{"compound": "SrRh2InSi", "space_group": "P4/nmm", "method": "r2SCAN", "nearest neighbours (Rh–Si) [Å]": 2.38, "nearest neighbours (Rh–In) [Å]": 2.76, "nearest neighbours (Sr–Rh) [Å]": 3.20}